First-principles data

Within DFT (r2SCAN), the (010) facet of NiTh₄N₃ (nickel thorium nitride) (Cmcm) (non-spin-polarized) is found to have a surface energy per unit area of 1.04 J/m2.
Within DFT (r2SCAN), the (130) facet of Na₃FeAs₂ (sodium iron arsenide) (Ibam) is found to have a surface energy per unit area of 0.52 J/m2.
The (112̄6) facet of Ta₃O (tantalum oxide) (R3̄c) was studied in DFT (r2SCAN), where its surface energy per unit area equals 2.16 J/m2.
The (010) facet of SrCaGe₂O₆ (Pmn2₁) was studied in DFT (r2SCAN), where its surface energy per unit area equals 1.28 J/m2.
The (101̄2) facet of FeZnP₂ (iron zinc phosphide) (P6₃/mmc) was studied in DFT (r2SCAN), where its surface energy per unit area equals 0.68 J/m2.
Within DFT (r2SCAN), the (110) surface of LiBr (F-43m) is found to have a surface energy per unit area of 0.22 J/m2.
The (111̄) facet of monoclinic dinitrogen tetroxide was studied in r²SCAN+rVV10, where its surface energy per unit area equals 0.14 J/m2.
Within DFT (r2SCAN), the (112) facet of Co₃NiAlSi₃ (cobalt nickel aluminum silicide) (P1) (non-spin-polarized) is found to have a surface energy per unit area of 2.27 J/m2.
Within DFT (r2SCAN), the (021) facet of PbGeO₄ (P2/c) is found to have a surface energy per unit area of 1.03 J/m2.
The (112) surface of Pd3Se (Cmcm) was studied in DFT (r2SCAN), where its surface energy per unit area equals 0.84 J/m2.
Within DFT (r2SCAN), the (001) facet of Ag₃Mn(NO₃)F₆ (P1) is found to have a surface energy per unit area of 0.18 J/m2.
The (110) facet of Nb₆NiCu intermetallic (Pm3̄) was studied in DFT (r2SCAN), where its surface energy per unit area equals 2.53 J/m2.
The (101) facet of Cu₂NiCl₆ (copper nickel chloride) (C2/m) was studied in r²SCAN+U, where its surface energy per unit area equals 0.04 J/m2.
Within r²SCAN+D4, the (301) facet of LiCdBi intermetallic (Pnma) is found to have a surface energy per unit area of 0.38 J/m2.
Within r²SCAN+rVV10, the (100) facet of Ge₂SeS (P2₁/m) is found to have a surface energy per unit area of 0.24 J/m2.
Within DFT (PBEsol), the (001) surface of MgNi6Ga (P4/mmm) is found to have a surface energy per unit area of 1.99 J/m2.
The (110) surface of K2HgSnTe4 (I-42m) was studied in r²SCAN+rVV10, where its surface energy per unit area equals 0.32 J/m2.
Within DFT (r2SCAN), the (112) facet of ZrFeCo₄Al₂ intermetallic (P4/mmm) is found to have a surface energy per unit area of 2.27 J/m2.
Within r²SCAN+rVV10, the (1̄11) facet of CdBr₃Cl₂ (P1̄) is found to have a surface energy per unit area of 0.25 J/m2.
The (211) facet of Mn₃NiSi (manganese nickel silicide) (P2₁3) was studied in DFT (r2SCAN), where its surface energy per unit area equals 1.86 J/m2.
Within r²SCAN+rVV10, the (101̄) facet of Ag₃CuTeS (P2₁/m) is found to have a surface energy per unit area of 0.41 J/m2.
The (011) facet of Cs₃MgInSn₃ intermetallic (Pnma) was studied in DFT (r2SCAN), where its surface energy per unit area equals 0.16 J/m2.
Within r²SCAN+U, the (100) surface of CaZn3Fe8O16 (I-42d) is found to have a surface energy per unit area of 1.17 J/m2.
The (1-11) surface of AlSi5B23 (P1) was studied in r²SCAN+rVV10 (remark: may be polar), where its surface energy per unit area equals 2.31 J/m2.